First-principles data

Within HSE06 hybrid DFT, O vacancy in amorphous Si2N2O (mean over sites) (remark: this method missed its lab check in oxides; a learned potential made the glass; only 6 of 12 sites gave a value) is found to have a vertical level position in the gap measured from E<sub>V</sub>, charge change +1 to +2 of -0.50 eV.

Cr on the Al site (Cr<sub>Al</sub>) in a-Zr<sub>18.18</sub>Al<sub>18.18</sub>O<sub>63.64</sub> (site-averaged) was studied in HSE06 hybrid DFT (remark: this method missed its lab check; a learned potential made the glass; only 1 of 6 sites gave a value), where its vertical level position in the gap measured from E<sub>V</sub>, charge change +3 to +2 equals 2.98 eV and its vertical transition level (+3 → +2), depth below the conduction band minimum equals 2.46 eV.

A missing O atom (v<sub>O</sub>) in a-Sr<sub>20</sub>Ti<sub>20</sub>O<sub>60</sub> (site-averaged) was studied in HSE06 hybrid DFT (remark: this method missed its lab check; a learned potential made the glass; only 2 of 6 sites gave a value), where its vertical level position in the gap measured from E<sub>V</sub>, charge change -1 to 0 equals 3.19 eV and its vertical transition level (-1 → 0), depth below the conduction band minimum equals 1.71 eV.

Within HSE06 hybrid DFT, Rh on the Hf site (Rh<sub>Hf</sub>) in a-Hf<sub>33.33</sub>O<sub>66.67</sub> (site-averaged) (remark: this method missed its lab check; a learned potential made the glass) is found to have a vertical level position in the gap measured from E<sub>V</sub>, charge change -1 to 0 of 0.91 eV, a vertical transition level (-1 → 0), depth below the conduction band minimum of 4.75 eV, a vertical level position in the gap measured from E<sub>V</sub>, charge change -1 to -2 of 5.02 eV, a vertical transition level (-1 → -2), depth below the conduction band minimum of 0.63 eV, a vertical level position in the gap measured from E<sub>V</sub>, charge change -2 to -1 of 1.57 eV and a vertical transition level (-2 → -1), depth below the conduction band minimum of 4.09 eV.

C at an interstitial site (C<sub>i</sub>) in a-Te<sub>33.33</sub>O<sub>66.67</sub> (site-averaged) was studied in HSE06 hybrid DFT (remark: this method missed its lab check; a learned potential made the glass; only 3 of 6 sites gave a value), where its vertical level position in the gap measured from E<sub>V</sub>, charge change +3 to +2 equals 2.28 eV and its vertical transition level (+3 → +2), depth below the conduction band minimum equals 1.63 eV.

Mn on the Sn site (Mn<sub>Sn</sub>) in a-Zn<sub>20</sub>Sn<sub>20</sub>O<sub>60</sub> (site-averaged) was studied in HSE06 hybrid DFT (remark: this method missed its lab check; a learned potential made the glass; often inside a band), where its vertical level position in the gap measured from E<sub>V</sub>, charge change 0 to -1 equals 2.84 eV and its vertical transition level (0 → -1), depth below the conduction band minimum equals -0.33 eV.

Within HSE06 hybrid DFT, Bi on the Ta site (Bi<sub>Ta</sub>) in a-Ta<sub>28.57</sub>O<sub>71.43</sub> (site-averaged) (remark: this method missed its lab check; a learned potential made the glass) is found to have a vertical level position in the gap measured from E<sub>V</sub>, charge change -1 to 0 of 0.45 eV.